Computed values

rhombohedral TaVB$_2$ in No. 166 by PET-OMat-S (machine-learned potential) -> modulus of rigidity (Hill average) 145.1 GPa, Young's modulus (Voigt–Reuss–Hill average) 361.6 GPa, elastic tensor component C$_{11}$ 424.3 GPa, elastic tensor component C$_{12}$ 129.8 GPa, elastic tensor component C$_{13}$ 165.4 GPa, elastic tensor component C$_{33}$ 370.5 GPa
TiMoCo3Al3 in R-3m by MACE-MPA-0 (machine-learned potential) -> modulus of rigidity (Hill average) 60.11 GPa, Young's modulus (Voigt–Reuss–Hill average) 158.5 GPa, elastic tensor component C$_{11}$ 249.9 GPa, elastic tensor component C$_{12}$ 90.97 GPa, elastic tensor component C$_{13}$ 86.87 GPa, elastic tensor component C$_{33}$ 284.0 GPa
cubic strontium zirconium oxide in No. 221, P = 4.5 GPa by r²SCAN -> modulus of rigidity (Hill average) 103.3 GPa, Young's modulus (Voigt–Reuss–Hill average) 261.3 GPa, elastic tensor component C$_{11}$ 380.8 GPa, elastic tensor component C$_{12}$ 87.68 GPa, elastic tensor component C$_{44}$ 81.44 GPa; vs observed: SrZrO3 (perovskite, Pnma): Young's modulus = 169.5 GPa (ceramic, pressureless sintered, nanoindentation)
CdHgSeTe in P3m1 by PET-MAD-S 1.6 (machine-learned potential) -> modulus of rigidity (Hill average) 11.26 GPa, Young's modulus (Voigt–Reuss–Hill average) 30.99 GPa, elastic tensor component C$_{11}$ 57.40 GPa, elastic tensor component C$_{12}$ 35.18 GPa, elastic tensor component C$_{13}$ 28.66 GPa, elastic tensor component C$_{33}$ 74.45 GPa
zinc-blende aluminum monophosphide in No. 216 by r2SCAN+D3(BJ) -> modulus of rigidity (Hill average) 52.24 GPa, Young's modulus (Voigt–Reuss–Hill average) 132.1 GPa, elastic tensor component C$_{11}$ 140.1 GPa, elastic tensor component C$_{12}$ 69.87 GPa, elastic tensor component C$_{44}$ 68.20 GPa
monoclinic HgBe$_7$Te$_8$ in No. 6 by SevenNet-0 (machine-learned potential) -> modulus of rigidity (Hill average) 16.03 GPa, Young's modulus (Voigt–Reuss–Hill average) 43.63 GPa, isotropic Poisson ratio (VRH) 0.361, longitudinal wave velocity of the polycrystalline aggregate 3.655 km s⁻¹, shear sound speed (polycrystalline) 1.704 km s⁻¹, Debye characteristic temperature from elastic data 197.6 K
rhombohedral In$_2$NSe in No. 166 by PET-OMat-S (machine-learned potential) -> modulus of rigidity (Hill average) 37.68 GPa, Young's modulus (Voigt–Reuss–Hill average) 98.74 GPa, elastic tensor component C$_{11}$ 134.5 GPa, elastic tensor component C$_{12}$ 66.18 GPa, elastic tensor component C$_{13}$ 54.66 GPa, elastic tensor component C$_{33}$ 160.7 GPa
Co6GeSi5 in Pmm2 by SevenNet-l3i5 (machine-learned potential) -> modulus of rigidity (Hill average) 61.58 GPa, Young's modulus (Voigt–Reuss–Hill average) 165.2 GPa, isotropic Poisson ratio (VRH) 0.341, longitudinal wave velocity of the polycrystalline aggregate 6.083 km s⁻¹, shear sound speed (polycrystalline) 2.988 km s⁻¹, Debye characteristic temperature from elastic data 444.3 K